Simulation summary

When Zr₂Mo₃Si₄ [#14] is calculated with AM05 (remark: doubtful: it includes the strain energy of another functional's geometry), the formation energy is -0.80 eV/atom.